| Crystal | Space group | Case | Functional | Calculated bandgap energy [eV] | expt. |
|---|---|---|---|---|---|
| LiNaTe | P4₂/mmc | - | r²SCAN | 3.11 | - |
| Cd₃BeS₄ | P4̄3m | - | HSE06 | 2.79 | - |
| CdP₂ | I4₁22 | - | revPBE0 | 2.05 | CdP2 (phase not stated): band gap 2.02 eV |
| Ag₂Cu₃Ni | P3̄m1 | - | GGA-PBEsol | 0.00 | - |
| SiGe | P4₃22 | +1.2% uniaxial strain along [001] | r²SCAN | 0.66 | Si0.5Ge0.5 (alloy, amorphous): optical gap 1.43 eV (film, hydrogenated a-Si,Ge:H, about 50 at.% Ge, magnetron sputtered, Tauc plot) |
| B2AsSb | R3m | - | evGW0@r²SCAN | 1.30 | - |
| AlRh₂Ta | P4/mmm | - | rSCAN | 0.00 | - |
| TiZr₃O₈ | P4̄3m | +1.6% biaxial strain in the (001) plane, other dimensions held | HSE06 | 5.06 | - |
| GaCo₂Y₃ | P4/mmm | -2.25% biaxial strain in the (001) plane | HSE06 | 0.00 | - |
| Ruddlesden-Popper ZrBa₂O₄ | I4/mmm | at 12 GPa | B3LYP | 5.04 | - |
| HfLi₂Cl₆ | R3̄ | -1% uniaxial strain along [11-20] | mBEEF | 4.72 | - |
| Hf₆N₂O | P3̄1m | at 2.5 GPa | HISS | 0.00 | - |
| AlWO₄ | C2/m | +1.5% shear strain between [100] and [010] | SCAN0 | 3.33 | - |
| Ta5V | P4/mmm | - | MS-PBEl | 0.00 | - |
| Au3Ni | P63/mmc | - | HSE06 | 0.00 | - |
| AlInCdO₄ | Imma | on the lattice of MgInAlO4 | SCAN0 | 4.49 | - |